Computed values

1. GeO2 (P63/mmc, No. 194): DFT-PBEsol E_f -1.47 eV atom⁻¹; vs measured: GeO2 (phase not stated): formation enthalpy -580 kJ/mol (298 K)
2. ZrTiSn2S8 (zirconium titanium tin sulfide) (P2/m, No. 10): r²SCAN+rVV10 (remark: doubtful: it includes the strain energy of another functional's geometry) E_f -1.08 eV atom⁻¹
3. Cu3Ga (Pmmm): MACE-MPA-0 (machine-learned potential) E_f -0.07 eV atom⁻¹
4. LiAg6Cd intermetallic (P4/mmm, No. 123): LAK (remark: doubtful: it includes the strain energy of another functional's geometry) E_f 0.04 eV atom⁻¹
5. Sr2RuNbO6 (strontium ruthenium niobium oxide) (I4/m, No. 87): DFT-PBE (remark: doubtful: it includes the strain energy of another functional's geometry) E_f -2.40 eV atom⁻¹
6. AuGaO2 (gold gallium oxide) (P4mm, No. 99): DFT-r2SCAN (remark: doubtful: it includes the strain energy of another functional's geometry) E_f -0.51 eV atom⁻¹
7. LiPdGa2 intermetallic (Fm-3m, No. 225): SevenNet-l3i5 (machine-learned potential) E_f -0.53 eV atom⁻¹
8. cubic spinel Zn2GeO4: DFT (LDA) (remark: doubtful: it includes the strain energy of another functional's geometry) E_f -1.82 eV atom⁻¹